Computed values

RPBE//rev-vdW-DF2 predicts that the reaction COOH* → CO2* + H* on Ru(0001) precovered with 11.8 O per nm² (1.02 nm² cell) (remark: it binds differently on the clean surface) has an energy of the transition state less that on the clean surface, both relative to the gas of 1.34 eV.